Calculated properties

reaction Zr(CH3)2Cp2(g) + 2 SiH3N(CH3)2(g) → ZrSi2(s) + 2 CH3NCH2(g) + 6 C2H4(g)
functional: RPBE//rev-vdW-DF2
remark: this method missed its lab check, putting depositions too far uphill
electronic contribution to the reaction energy: 2.43 eV
reaction free energy at 200 °C with each gas at 1 bar: -1.19 eV
reaction free energy at 300 °C with each gas at 1 bar: -1.95 eV
reaction free energy at 400 °C with each gas at 1 bar: -2.69 eV

reaction MoH2Cp2(g) + 2 SiH4(g) → MoSi2(s) + 10/3 C2H2(g) + 10/3 CH4(g)
functional: RPBE//rev-vdW-DF2
remark: this method missed its lab check, putting depositions too far uphill
electronic contribution to the reaction energy: 0.60 eV
reaction free energy at 200 °C with each gas at 1 bar: -1.84 eV
reaction free energy at 300 °C with each gas at 1 bar: -2.42 eV
reaction free energy at 400 °C with each gas at 1 bar: -2.99 eV

the reaction Ni(CH2CHCH2)Cp(g) + SiCl4(g) + 3 H2(g) → NiSi(s) + CpH(g) + CH3CHCH2(g) + 4 HCl(g)
functional: RPBE//rev-vdW-DF2
remark: this method missed its lab check, putting depositions too far uphill
electronic contribution to the reaction energy: 0.72 eV
reaction free energy at 200 °C with each gas at 1 bar: -0.11 eV
reaction free energy at 300 °C with each gas at 1 bar: -0.31 eV
reaction free energy at 400 °C with each gas at 1 bar: -0.51 eV

the reaction W((CH3)3CN)2(N(CH3)2)2(g) + 12 HCHO(g) → W(s) + 6 C2H2(g) + 12 CO(g) + 21 H2(g) + 2 N2(g)
functional: optB88-vdW//rev-vdW-DF2
remark: this method missed its lab check, putting depositions too far uphill
electronic contribution to the reaction energy: 24.41 eV
reaction free energy at 200 °C with each gas at 1 bar: 1.93 eV
reaction free energy at 300 °C with each gas at 1 bar: -1.79 eV
reaction free energy at 400 °C with each gas at 1 bar: -5.56 eV